DFT results

Within bond-order (force field), ordered CdSe0.5Te0.5 in P3m1 is found to have a mean atomic volume of 30.7 Å³/atom.
A (111) slab of dicalcium silicide in Fm-3m (thickness t = 4.1 Å) was studied in DFT-PBEsol, where its IP equals 2.79 eV.